At the PBEsol level, a single Fe atom adsorbed on Ta(110) (remark: the same calculation in r2SCAN+rVV10 missed its lab check on barriers; functionals disagree on its spin) shows a lowest hopping diffusion barrier of 0.551 eV.